- RhSi (Pnma, no. 62), I$_{i}$ migration, resting state: I_Si + kicked-out Si: PBEsol on rescaled r2SCAN geometries (remark: not checked against measurements; the lowest interstitial has a host atom off its site, which may take a high barrier to reach; the small cell strains the interstitial, raising its energy; the small cell strains the saddle, raising its energy; a lower path may have been missed) E$_{m}$ in the (100) plane (w/o ZPE) 2.68 eV, migration energy E$_{m}$ within the (100) plane including r2SCAN ZPE 2.67 eV